Formula	System	Functional	Remark	Result
W(110) (clean surface)	reaction MoCl5 → MoCl4* + Cl* at a full inhibitor layer of acetone (bound by acetone → C3H5O* + ½ H2; 4.7 per nm²), less one molecule per cell,, lateral cell area: 1.48 nm²	rev-vdW-DF2//r2SCAN+rVV10	not checked against measurements; the inhibitors move aside, over an unknown barrier	transition-state energy relative to the separated reactants -2.11 eV; E_a from the adsorbed state 0.45 eV; shift of the transition-state energy by the inhibitor, inhibited less uninhibited surface, each at its best site 4.03 eV; adsorbed-product state energy with respect to the isolated reactants -2.19 eV
bare Cu(111)	reaction [C4H7O2]* + Ru(tmm)(CO)3 → [C4H7O2]Ru(tmm)(CO)2* + CO (Ru(tmm)(CO)3 = tricarbonyl(trimethylenemethane)ruthenium) at a full inhibitor layer of butanoic acid (bound by nPrCOOH → C4H7O2* + ½ H2; 6.1 per nm²), less one molecule per cell,, 1.48 nm² cell	r2SCAN+rVV10	not checked against measurements; an unconfirmed saddle	transition-state energy relative to the separated reactants 1.93 eV; E_a from the adsorbed state 2.42 eV
OH-terminated amorphous SiO2 (4.1 OH nm⁻²)	reaction O-H* + MoO2Cl2 → O-MoO2Cl* + HCl at a full inhibitor layer of phenylphosphonic acid (bound by PhPO3H2 + OH* → PC6H6O3* + H2O; 3.4 per nm²), lateral cell area: 1.45 nm²	r2SCAN+rVV10	not checked against measurements; a higher saddle may lie on the way; a surface atom is drawn up, over an unknown barrier; an unconfirmed saddle; one patch of a glass that a learned potential made; the slab has a lower form	transition-state energy relative to the separated reactants 1.17 eV; E_a from the adsorbed state 2.29 eV
Ru(0001) (clean surface)	reaction HfCp(NMe2)3 → Hf(C5H5)(NMe2)2* + NMe2* (HfCp(NMe2)3 = (cyclopentadienyl)tris(dimethylamido)hafnium) at a full inhibitor layer of (dimethylamino)dimethyl(octyl)silane (bound by SiMe2(nOct)(NMe2) → SiC12H28N* + ½ H2; 1.9 per nm²), less one molecule per cell,, lateral cell area: 1.57 nm²	rev-vdW-DF2//r2SCAN+rVV10	not checked against measurements; the inhibitors move aside, over an unknown barrier; the reference layer relaxed to a lower form	transition-state energy relative to the separated reactants 0.74 eV; E_a from the adsorbed state 1.86 eV; shift of the transition-state energy by the inhibitor, inhibited less uninhibited surface, each at its best site 2.51 eV; adsorbed-product state energy with respect to the isolated reactants 0.17 eV
bare TiN(100)	reaction [C7H8N]* + Ru(tmm)(CO)3 → [C7H8N]Ru(tmm)(CO)2* + CO (Ru(tmm)(CO)3 = tricarbonyl(trimethylenemethane)ruthenium) at a full inhibitor layer of p-toluidine (bound by toluidine → C7H8N* + ½ H2; 5.6 per nm²), less one molecule per cell,, 1.78 nm² cell	r2SCAN+rVV10	not checked against measurements; from a constrained structure, not a true saddle	transition-state energy relative to the separated reactants 8.75 eV
OH-terminated amorphous HfO2 (6.7 OH nm⁻²)	reaction O-H* + Hf(MeCp)2Me(OMe) → O-Hf(MeCp)2(OMe)* + CH4 (Hf(MeCp)2Me(OMe) = methoxo(methyl)bis(methylcyclopentadienyl)hafnium) at a full inhibitor layer of ethanol (bound by EtOH + OH* → C2H5O* + H2O; 5.9 per nm²), less one molecule per cell,, lateral cell area: 1.19 nm²	optB88-vdW//r2SCAN+rVV10	not checked against measurements; a spectator ligand has slipped on or left its metal; one patch of a glass that a learned potential made	transition-state energy relative to the separated reactants 1.27 eV; E_a from the adsorbed state 2.50 eV; shift of the transition-state energy by the inhibitor, inhibited less uninhibited surface, each at its best site 1.92 eV; adsorbed-product state energy with respect to the isolated reactants -0.60 eV; reaction energy from the separated reactants to the separated products -0.65 eV